Calculated properties

At the transition-state theory on r²SCAN+rVV10 level, the reaction O-H* + O-B(OEt)2* → (O)2B(OEt)* + EtOH (later ligand exchange; following O-H* + B(OEt)3 → O-B(OEt)2* + EtOH; the grafted B is bonded to one O of the surface) on non-crystalline SiO2 bearing 4.1 surface OH groups per nm² (lateral cell size 1.45 nm²) (remark: this method missed its lab check on barriers; one patch of a glass that a learned potential made; the products lie above the transition state) shows a log10 of the rate constant of crossing the barrier in s⁻¹ (100 °C) of 0.8, a log10 of the rate constant of crossing the barrier in s⁻¹ (200 °C) of 3.0, a log10 of the rate constant of crossing the barrier in s⁻¹ (300 °C) of 4.4 and a log10 of the rate constant of crossing the barrier in s⁻¹ (400 °C) of 5.4.